Ir-Ni compound IrNi3 [P4/mmm], (110)-oriented surface, 11.0 Å thick film / rev-vdW-DF2+SOC (remark: doubtful: it includes the strain energy of another functional's geometry) / specific surface energy: 2.64 J/m^2
ScSnTe (scandium tin telluride) [P4/nmm], (001)-oriented surface, 8.8 Å thick film / r2SCAN+SOC / specific surface energy: 0.39 J/m^2
NbCoB2 (niobium cobalt boride) [Pnma], (010)-oriented surface, 6.3 Å thick film / DFT-HSE06 (remark: doubtful: it includes the strain energy of another functional's geometry) / specific surface energy: 3.52 J/m^2
Ir-Rh-Zn-Sn compound IrRhZnSn [F-43m], (110)-oriented surface, 11.0 Å thick film / DFT-HSE06 (remark: doubtful: it includes the strain energy of another functional's geometry) / specific surface energy: 1.31 J/m^2
Zn5S2SeTe2 [Cm], (010) surface, 6.0 Å film / GAM (remark: doubtful: it includes the strain energy of another functional's geometry) / specific surface energy: 0.24 J/m^2
AtH4N [P-43m], (110)-oriented surface, 12.3 Å thick film / DFT-r2SCAN / specific surface energy: 0.15 J/m^2
HgS4SeZn4 [Imm2], (010)-oriented surface, 7.8 Å thick film / DFT-PBEsol / specific surface energy: 0.41 J/m^2
ordered CdS0.5Se0.5 [P3m1], (11-20)-oriented surface, 8.4 Å thick film / DFT-r2SCAN / specific surface energy: 0.35 J/m^2